Simulation summary

## BiSeBr (P3m1), sheet, 2 layers
HLE17 results
remark: doubtful
electron affinity (EA): 5.5 eV

## ScAgTe2 (R3m), neutral Ag-on-Te antisite (4-fold site), 28-atom cell, from the pure elements
SevenNet-0 (machine-learned potential) results
ΔEf: 2.4 eV

## Mg2LaZn4 (I4/mmm, no. 139)
r²SCAN results
V/N: 19 A^3/atom

## Mg7CdRh4 (C2/m, no. 12), two solute atoms near each other
LDA results
remark: doubtful: it includes the strain energy of another functional's geometry
pair association energy (negative favors association): 0.032 eV

## alumina (Cm, no. 8), V_Al× defect, in the oxygen-rich limit, using a cell of 30 atoms
GGA-PBEsol results
ΔEf: 5.6 eV

## CaCo4Sn6(001) surface (I-42m, no. 121), 4.6 Å slab
r²SCAN results
electron work function: 4.7 eV

## 1T-niobium disulfide, Se_S defect, Se doping level: 2.78%
optPBE-vdW results
density of states within about 0.4 eV of the Fermi energy: 0.512 states/eV per atom

## Cs2ZrCl4Br2 (C2/m, no. 12), V_Cs× defect, cell size N_atoms = 36
r²SCAN+rVV10 results
M_tot per cell: 1 Bohr magnetons
highest spin magnetic moment among all atomic sites: 0.083 Bohr magnetons